Calculated properties

Within r2SCANh, of the electrons alone, at long wavelengths, MgSn(BO3)2 [R-3] is found to have a birefringence of 0.113 and a refractive index of 1.756.

Within HSEsol, of the electrons alone, at long wavelengths, Mg2ZnTe3 [Cc] is found to have a birefringence of 0.009 and a refractive index of 2.396.